Computed values

The (10-10) surface plane of Hf3Co2Au3 (space group P-62m) was studied in r2SCAN meta-GGA, where its work function Φ equals 4.3 eV.
The (1 0 1) surface plane of Ca2Ni3Ge2 (space group Pmma) (no spin) was studied in r2SCAN meta-GGA, where its work function Φ equals 3.1 eV.
Within r2SCAN+rVV10, the (8 0 -1) surface plane of Ba3Au4Sb4 (space group C2/m) is found to have a work function Φ of 3.6 eV.
The (1 1 0) surface plane of AuSn5Se4 (space group I4/mmm) was studied in r2SCAN+rVV10, where its work function Φ equals 4.0 eV.
Within r2SCAN+rVV10, the (0001) surface of Sn3Te4 (space group R-3m) is found to have a work function Φ of 5.0 eV.
The (310) surface of Ti4NbC4 (space group I4/m) was studied in r2SCAN meta-GGA, where its work function Φ equals 4.0 eV.
Within r2SCAN meta-GGA, the (001) surface of WIr2 (space group Immm) is found to have a work function Φ of 4.9 eV.
The (1 1 0) surface plane of PdGe2 (space group Pnnm) was studied in r2SCAN meta-GGA, where its work function Φ equals 4.4 eV.
The (10-17) surface of Y2N (space group R-3m) was studied in r2SCAN meta-GGA, where its work function Φ equals 3.0 eV.
Within r2SCAN meta-GGA, the (2 2 1) surface plane of Ti6AuSb (space group Pm-3) is found to have a work function Φ of 3.6 eV.
The (1 0 5) surface plane of Nb2W3Mo4 (space group I4/mmm) was studied in r2SCAN meta-GGA, where its work function Φ equals 4.2 eV.
The (10-11) surface of Ba2Mg17 (space group R-3m) was studied in r2SCAN+rVV10, where its work function Φ equals 3.2 eV.